First-principles data

We ran rSCAN on TiTaMoRh intermetallic (space group F-43m) and found that its calculated bandgap energy is 0.00 eV.

We ran optB88-vdW on Zr2TaNbGe2 (zirconium tantalum niobium germanide) (space group Immm) (+3% (001) biaxial strain) and found that its mean atomic volume is 19.7 A^3/atom.

We ran optB88-vdW on Mo2RuAl (space group P4mm) and found that its DOS within ~0.2 eV of EF is 0.822 states/eV per atom and its mean Fermi speed is 2.999 10⁵ m/s.

When barium aluminum niobate (Ba2AlNbO6) (space group Fm-3m) (+3% strain along [111], no Poisson relaxation) is calculated with GGA-PBEsol, the static εr is 33.3.